First-principles data

CdCu2SnTe4 (I-42m, no. 121), -0.8% strain applied along the [001] axis by revPBE0 -> calculated lowest direct band-gap energy E_dir 1.379 eV, strain-induced change in total energy 0.227 meV atom⁻¹, uniaxial tensile stress (negative in compression) -0.289 GPa
Rb2AuAgS2 (C2/m) by r²SCAN -> atomic volume 33.7 Å3/atom
AlB2-type HfB2 (P6/mmm) by WC -> mean density of states in a window of roughly ±0.4 eV centred on EF 0.096 states/eV per atom
AsBrCaMg (P4/nmm, no. 129) by r²SCAN -> atomic volume 25.1 Å3/atom